{"formula": "RhCl(CO)₂* + O* -> RhCl(CO)* + CO₂* on Rh (100)", "xc": "optB88-vdW//rev-vdW-DF2", "remark": "the same calculation in rev-vdW-DF2 missed its lab check; the saddle is only one stage's, and another may be higher; a lower path, on which other bonds change too, may exist; DFT didn't follow the whole path", "activation barrier from the separately adsorbed reactants [eV]": 1.29}
{"formula": "H₂O* + O* → 2 OH* on Ir(211) with 9.1 O/nm² precoverage", "case": "1.09 nm² surface supercell", "xc": "rev-vdW-DF2", "remark": "this method missed its lab check on clean surfaces' barriers; the layer rearranges into a higher form than its reference, and a lower one may exist; the layer has a lower arrangement that the search missed; the search may have missed a lower arrangement of the layer", "activation barrier from the separately adsorbed reactants [eV]": 0.27, "reverse activation barrier from the separately adsorbed products [eV]": 0.20}